| Crystal | Space group | System | Method | E_vac − E_CBM [eV] |
|---|---|---|---|---|
| CuZn₂P₂O₈ | P1̄, triclinic | (001) surface, 6.1 Å film | BEEF-vdW | 6.73 |
| Ti₂Se₃ | P2₁/m, monoclinic | (010) surface, 7.0 Å film | LDA | 5.01 |
| NaNpCO₅ | Pmn2₁, orthorhombic | (100) surface, 4.9 Å film | r²SCAN | 2.48 |
| ZnSnAsSb | Cc, monoclinic | (010) surface, 8.6 Å film | HISS+SOC | 4.27 |